First-principles data

r2SCAN on HSE06 geometries run on monoclinic zirconia (space group P21/c), Ru on the Zr site, charge -1, spin 1/2, about C1 symmetry, nucleus: Zr with 7 O at 2.05 to 2.27 Å, 3.17 Å from the atom with the most spin (remark: not checked against measurements) finished: quadrupole interaction constant eQV_zz/h for zirconium-91 = -20.6 MHz
r2SCAN on HSE06 geometries run on HfZrO4 (HZO) (space group Pc), defect pair of La on the Zr site and Sr on the Hf site, polar orthorhombic phase, Hf and Zr in alternate (001) planes, charge 0, spin 1/2, about C1 symmetry, nucleus: Zr with 8 O at 2.03 to 2.59 Å, 2.2 Å from the atom with the most spin (remark: the defect's images may have set the spin's place) finished: quadrupole interaction constant eQV_zz/h for zirconium-91 = 40.6 MHz, Voronoi spin population of the atom = -0.016 electrons